Simulation summary

According to PBE0-D3(BJ)/SMD//B3LYP-D4 with 12 explicit outer waters, the aqueous equilibrium [ScF3(H2O)3] ⇌ [ScF3(OH)(H2O)2]⁻ + H⁺ (remark: the same calculation in ωB97M-V/SMD missed its lab check; the method's mean absolute error on like measurements is 2.2 log units) has a pK_a at 25 °C of 6.0.
At the G0W0@ωB97X-D3(BJ)//ωB97X-D3(BJ) level, gaseous BiI (name: bismuth monoiodide) (remark: not checked against measurements) shows an IE of occupied level 7, numbered from the top with degenerate levels merged of 18.6 eV and an IE of occupied level 8, numbered from the top with degenerate levels merged of 21.2 eV.
At the HSE06 + one-dimensional multiphonon theory level, interstitial C next to interstitial O in 4H-SiC (P63mc) (net spin 0 μB at charge +2 and 1 μB at charge +1) (remark: such values missed their lab check badly, and real capture can be far faster) shows a hole capture cross-section σp at 300 K via direct multiphonon emission, defect charge q = +1 before capture of 2.9e-20 cm², a hole capture cross-section σp at 150 K via direct multiphonon emission, defect charge q = +1 before capture of 4.1e-21 cm², a hole capture cross-section σp at 450 K via direct multiphonon emission, defect charge q = +1 before capture of 9.6e-20 cm², a Cp (300 K, direct multiphonon capture, defect charge q = +1 before capture) of 2.7e-13 cm³/s and a thermal activation energy of σp near 300 K, hole capture by the defect in charge state +1 of 0.07 eV.
According to rev-vdW-DF2, loss of one I atom from adsorbed MoI2 to the surface, forming MoI* and I*, on Si-terminated Mo5Si3(110) (remark: the barrier may be too low, as DFT didn't follow the whole path) has a dTS(Mo-I), breaking bond of 4.02 Å, a magnitude of the TS imaginary frequency with the slab atoms held fixed of 25 cm-1, a net adsorbate charge at the transition state from Bader analysis of -0.54 e and an E_ZPE(TS) − E_ZPE(IS) of -0.01 eV.
At the LC-ωPBE-D3(BJ)/SMD//B3LYP-D4 level, the cleavage of the Si–O bond in the Ti silicate model cluster Si(OH)3-OTi(OH)3 by aqueous OH⁻ (with 3 extra explicit water molecules and 1 M etchant, via an associative route) (remark: this method missed its lab check; the metal has fewer neighbors than in many solids, so may react far more easily than its film; the metal may hold too few waters; forms with a further bridge, which can be much lower, were left out) shows a Gibbs energy of activation at 25 °C taken as the largest increase from the reactants or any preceding minimum of 65.4 kJ mol⁻¹ and a log10 of the Eyring rate constant per bond (s⁻¹) at 25 °C and 1 M etchant of 1.3.
According to HSE06 on r2SCAN geometries, an O atom (neighbours Ga at 1.86 Å (which has 4 O), Ga at 1.91 Å (3 O), In at 2.13 Å (5 O); 2.89 Å from the defect) at an O vacancy holding one H (charge 0; as H on metal; the missing O was bonded to 1 In, 2 Ga and 1 Zn; nearest metals Ga at 1.8 Å, Ga at 2.2 Å, In at 2.4 Å, Zn at 2.9 Å and Ga at 3.6 Å) in a-InGaZnO (In:Ga:Zn = 2:3:1) (remark: not checked against measurements; a learned potential made the glass; it may ionize in a larger cell; this form is never the stable one in HSE06) has a ¹⁷O isotropic hyperfine coupling constant of -77.0 MHz, a ¹⁷O HFC tensor principal value of least magnitude of -65.0 MHz, an intermediate-magnitude principal value of the ¹⁷O hyperfine tensor of -65.0 MHz and a principal ¹⁷O HFCC (largest in magnitude) of -101 MHz.
According to PBEsol on HSE06 geometries, an O vacancy with added H (charge +3; 1.2 Å into the amorphous HfO2 from the interface; nearest its centre are H at 0.0 Å, O at 1.0 Å and O at 1.8 Å) in a stack of a-HfO2 on a-Al2O3 (remark: atoms' shifts narrowly missed their lab check; one small model of the interface; includes a wider rearrangement of the stack; atoms move off their sites; the passivant doesn't stay bonded at the defect) has a defect-induced O 1s core-level binding-energy shift without final-state effects, for an individual atom 1.0 Å from the defect centre of 1.05 eV, a defect-induced O 1s core-level binding-energy shift without final-state effects, for an individual atom 1.8 Å from the defect centre of 0.25 eV, a defect-induced Al 2p core-level binding-energy shift without final-state effects, for an individual atom 2.2 Å from the defect centre of 0.73 eV, a defect-induced O 1s core-level binding-energy shift without final-state effects, for an individual atom 2.3 Å from the defect centre of 0.35 eV, a defect-induced O 1s core-level binding-energy shift without final-state effects, for an individual atom 2.6 Å from the defect centre of 0.76 eV and a defect-induced Hf 4f core-level binding-energy shift without final-state effects, for an individual atom 2.6 Å from the defect centre of 0.56 eV.
According to HSE06 on r2SCAN geometries, an O atom (bonded to 1 In and 2 Ga; 1.97 Å from the defect) at interstitial H (charge -1; as a hydroxyl; nearest metals Ga at 2.6 Å, Ga at 2.6 Å, In at 2.6 Å, Ga at 2.6 Å and In at 2.7 Å) in amorphous In-Ga-Zn oxide (In:Ga:Zn = 3:2:1) (remark: such values missed their lab check; a learned potential made the glass; it may ionize in a larger cell; metals trap two of the electrons, and in HSE06 such forms are almost never as stable as charge +1; the sign means little, as η is near 1) has a C_Q(¹⁷O) of -5.16 MHz.
At the HSE06 on r2SCAN geometries level, the recoil ejection of HfBr2 from the surface of originally bare monoclinic HfO2(-111) on which O has been replaced by 2 Br at 0.8 per nm² (whole HfBr2 group kicked away from the surface along its normal, ligands shared with neighbours included, 5 Hf-O and 3 Br-Hf surface bonds, Hf 1.98 Å below the topmost atom, 1.31 nm² slab cell at 0 K) (remark: not checked against measurements) shows an unrelaxed binding energy of HfBr2 (cost of removal as a neutral unit, all atoms fixed) of 19.50 eV.
According to DFT-r2SCAN, a Ga atom (bonded to 4 O; 2.77 Å from the defect) at interstitial H (charge -1; as H on metal; nearest metals In at 1.9 Å, In at 2.2 Å, Ga at 2.8 Å, Zn at 2.9 Å and In at 2.9 Å) in a-InGaZnO (In:Ga:Zn = 3:1:1) (remark: such values missed their lab check; a learned potential made the glass; usually not the lowest form at this charge; the sign means little, as η is near 1) has a ⁷¹Ga NMR quadrupolar coupling parameter C_Q of -16.9 MHz and an electric field gradient asymmetry parameter of 0.98.
At the DFT-r2SCAN level, Sn on C's site in WC (P-6m2) (remark: not checked against measurements) shows a solution energy of Sn relative to bulk Sn and diamond of 9.97 eV.
According to DFT-r2SCAN, Hf migration by the vacancy mechanism in Ti2AlC (P63/mmc) (on Al's site, paired with a vacancy of Al) (remark: this method missed its lab check; an upper bound; diffusion in real samples may be far faster) has a Q with thermal equilibrium vacancies (relative to bulk Al) of 4.07 eV.
At the harmonic transition-state theory on r2SCAN+rVV10//rev-vdW-DF2 level, the reaction N2O* → NO* + N* on Mo(110) with 1.1 toluene per nm² preadsorbed (surface cell area 1.75 nm²) (remark: the same calculation in rev-vdW-DF2 missed its lab check on clean surfaces' barriers) shows a common logarithm of the rate constant of the back reaction in s⁻¹ per site, at 300 °C and unit coverages of -11.7 and a log10 of the probability of reaction per impinging gas molecule at 300 °C, provided the layer does not block it of 0.0.
At the DFT-PBEsol level, Ru at the coincidence interface of Rh(111) with Ta-terminated WC-type TaN(0001) (one solute atom per 1.00 nm², matched at 16:13 surface cells, rotated by 13.9°, TaN strained by 1.5% and 1.5%) (remark: the same calculation in r2SCAN missed its lab check; an idealized interface, with no sites tried inside the TaN; the conductor would break within itself first) shows a Rice-Wang change in work of separation per solute atom, solute on the TaN fracture surface (negative if embrittling) of -0.16 eV.
According to LC-ωPBE-D3(BJ)/SMD//B3LYP-D4, the reaction of SiH3-H with aqueous H3O⁺ that breaks the Si-H bond by acid hydrolysis (3 additional explicit water molecules, 1 M etchant, direct pathway without adduct formation) (remark: this method missed its lab check; the change with temperature is unreliable; probably too high, as the hydronium must stay beside the bond) has a log10 of the Eyring rate constant per bond (s⁻¹) at 80 °C and 1 M etchant of -8.0 and a log10 of the Eyring rate constant per bond (s⁻¹) at 160 °C and 1 M etchant of -5.6.
According to DD-r2SCAN + one-dimensional multiphonon theory with HSE06 coupling, Tc on Ti's site in tetragonal SrTiO3 (I4/mcm) (net spin 1 μB at charge +2 and 2 μB at charge +1) (remark: depends on the cell's size; may include a distortion of the host itself; from an extrapolated curve; other routes probably dominate; such values missed their lab check badly, and real capture can be far faster) has a direct multiphonon-emission cross section for conduction-band electron capture at 300 K, q = +2 of 3.6e-19 cm².
According to CCSD(T)//ωB97X-D3(BJ), the gas-phase dissociation SiMe2(OtBu) → SiMe2 + OtBu (remark: not checked against measurements) has a bond dissociation energy (BDE) at 0 K of 3.84 eV.
At the r2SCAN ΔSCF on r2SCAN+rVV10 geometries level, a C atom (in C11H18OTi; bonded to 3 H and C; one of 5 alike) of the adsorbed product of the step O-H* + O-Ti(C5Me5)(OMe)2* → (O)2Ti(C5Me5)(OMe)* + MeOH (earlier: Ti(C5Me5)(OMe)3 binds at O-H and loses OMe as MeOH) on hydroxylated anatase TiO2(001) surface (4.7 terminal OH/nm²) (adsorption density 0.78 nm⁻²) (remark: not checked against measurements; the real surface's full reconstruction is left out; the product may have lower forms) shows a core-level C 1s binding-energy shift (relative to C bonded to 3 H and C in gaseous Ti(C5Me5)(OMe)3) of -0.01 eV, an initial-state part of the C 1s shift (relative to C bonded to 3 H and C in gaseous Ti(C5Me5)(OMe)3) of 0.89 eV and a final-state (screening) part of the C 1s shift (relative to C bonded to 3 H and C in gaseous Ti(C5Me5)(OMe)3) of -0.90 eV.
At the r2SCAN on HSE06 geometries level, Hf_Ga-Fe_Ga in beta-Ga2O3 (C2/m, #12) (charge +1, spin 5/2, on the Ga site with 6 O at a mean 2.00 Å and the Ga site with 6 O at a mean 2.00 Å, about C1 symmetry, nucleus: O with 3 Ga at 1.87 to 2.10 Å and 1 Fe at 2.05 Å, 2.05 Å from the atom with the most spin) (remark: in a test radical the isotropic part was over 25% off the all-electron value) shows a ¹⁷O hyperfine coupling (Axx + Ayy + Azz)/3 of -11.4 MHz and an axial component of the ¹⁷O hyperfine tensor, (A∥ − A_iso)/2 of -3.08 MHz.
At the optB88-vdW//rev-vdW-DF2 level, atomic Al adsorbed on Al/Sc-terminated Al3Sc(111) precovered with 15.3 Al per nm² (2.03 nm² cell) (remark: the same calculation in rev-vdW-DF2 missed its lab check on clean surfaces; an adsorbed state may be short-lived) shows a ΔEf (reference: Al(s)) of 0.30 eV.
According to DFT (LDA), polar orthorhombic (Pca21) ZrO2 ((101) film at -3% biaxial strain, uniform polarization reversal with the polar and spacer layers swapping roles) (remark: the same calculation in r2SCAN+rVV10 missed its lab check; real films switch at far lower fields) has an intrinsic coercive field for forward switching, from the steepest slope of the energy path of 10.2 MV/cm and an intrinsic Ec from the steepest slope of the path (backward) of 8.2 MV/cm.
At the HSE06 on r2SCAN geometries level, a Zn atom (bonded to 4 O; 3.86 Å from the defect) at an O vacancy (charge +2; the missing O was bonded to 1 In, 1 Ga and 2 Zn; nearest metals Zn at 2.1 Å, Zn at 2.3 Å, Ga at 2.3 Å, In at 2.6 Å and Ga at 2.9 Å) in a-InGaZnO (In:Ga:Zn = 1:1:4) (remark: such values missed their lab check; a learned potential made the glass) shows a ⁶⁷Zn quadrupole coupling C_Q (eQV_zz/h) of 13.4 MHz.
At the r2SCAN ΔSCF on r2SCAN+rVV10 geometries level, a surface O atom (bonded to H and 3 Y; 0.6 Å below the adsorbate-free surface's top heavy atom) beside reacted HCOOH (split into CHO2 (on Y) and H (on O)) on bixbyite-phase Y2O3(111) after hydroxylation, with 3.1 OH/nm² in bridging positions (adsorption density 0.52 nm⁻²) (remark: its lab check passed, but had no case like this; other products may be lower) shows an EB(O 1s) (adsorbate-free surface E_vac = 0, calibrated to one experimental line) of 535.76 eV, a ΔBE(O 1s) vs. the substrate peak of 2.86 eV, a ΔBE_initial(O 1s) vs. substrate peak of 1.53 eV and a final-state component of the O 1s CLS (referenced to the substrate line) of 1.33 eV.
At the level of a mean-field microkinetic model on r2SCAN+rVV10//rev-vdW-DF2 (worse than guessing on published processes), thermal ALD of TiSi2 on Si-terminated C49-TiSi2(021) (axes a < c < b) from Ti(CH3)2Cp2, then SiHCl3, then H2 (doses: 10 Pa for 2 s then 100 Pa for 10 s then 100 Pa for 10 s, with 5 s purges) (remark: this model missed its lab check; the model has no sink for the precursor's carbon, so any that stays limits growth; some by-products' volatility is assumed; no growth of TiSi2, with solid SiC favoured; that may be false, as this functional puts deposition too far uphill) shows a net Si loading per cycle at T = 400 °C of -0.17 atoms/nm² and a net Ti loading per cycle at T = 400 °C of -0.083 atoms/nm².
According to LC-ωPBE-D3(BJ)/SMD//B3LYP-D4, aqueous silicon–hydrogen bond oxidation in the Si(GeH3)3–H cluster model of SiGe with H2SO5 as the oxidant (extra explicit H2O: 3, etchant: 1 M and preassociated, oxidation: single-step) (remark: this method missed its lab check; B3LYP-D4 and ωB97M-V disagree, so the saddle may be misplaced) has a Gibbs energy of activation at 25 °C taken as the largest increase from the reactants or any preceding minimum of 150.4 kJ mol⁻¹ and a log10 of the Eyring rate constant per bond (s⁻¹) at 25 °C and 1 M preassociated etchant of -13.5.
At the r2SCAN+rVV10 level, CF2 adsorbed on α-quartz SiO2(10-10) with 7.6 vicinal silanols per nm² (not dissociated, surface concentration 0.76E14 cm-2) (remark: at best metastable, as a reacted form is lower in r2SCAN+rVV10) shows a net atoms-in-molecules (Bader) charge on the adsorbate of 0.03 e and an adsorption-induced vacuum level shift of -0.26 eV.
At the RPBE on rescaled r2SCAN geometries level, a free-standing 3.03 nm thick (0001) film of TaN (P-6m2) (21 atomic layers, both faces Ta-terminated) (remark: not checked against measurements) shows an excess energy with respect to bulk at 0 K with metallic tantalum as the reference for surplus atoms of 0.134 eV atom⁻¹ and a surface energy per nominal area at 0 K (excess atoms referenced to Ta metal) of 2.96 J/m².
According to HSE06 on r2SCAN geometries, an O atom (bonded to 2 Ga and 1 Zn; 3.08 Å from the defect) at an O vacancy with one H 2.5 Å away (charge +1; as H on metal; the missing O was bonded to 3 Ga; the metals nearest to the vacant site are Ga at 1.8 Å, Ga at 2.2 Å, Ga at 2.3 Å, Zn at 2.8 Å and Ga at 3.1 Å) in a-InGaZnO (In:Ga:Zn = 1:4:1) (remark: such values missed their lab check; a learned potential made the glass) has a C_Q(¹⁷O) of 4.75 MHz.
At the DFT-HSE06 level, the As_Bi defect in BiSbTe3 (P2/m, #10) (alloy with an ordered atomic arrangement) (remark: this method missed its lab check) shows an only stable charge state of 0.00 e.
At the rev-vdW-DF2 level, MoO2Cl2 adsorbed on Si-terminated tetragonal MoSi2(112) precovered with 4.8 Cl per nm² (1.24 nm² cell) (remark: the surface itself rearranges; the layer rearranges into a higher form than its reference, and a lower one may exist) shows a r_max(Mo–O), adsorbate-internal bonds of 2.12 Å.
According to HSE06 ΔSCF on r2SCAN+rVV10 geometries, a C atom (bonded to 2 C and N) of intact adsorbed aniline on pristine Cu2O(111) (adsorption density 0.81 nm⁻²) (remark: its lab check passed, but had no case like this; another termination may be more stable; the surface is metastable, as it has a lower form; includes a rearrangement of the slab; less sure, as electrons probably drifted into a level that the hole pulls down) has an EB(C 1s) (adsorbate-free surface E_vac = 0, calibrated to one experimental line) of 291.28 eV.
According to DFT-r2SCAN, the Zn_i defect in ordered Ga0.25Al0.75P (P-43m, #215) (alloy with an ordered atomic arrangement) (remark: the guest may have taken a host atom's site) has a closest zinc–phosphorus distance, charge state 0 of 2.23 Å.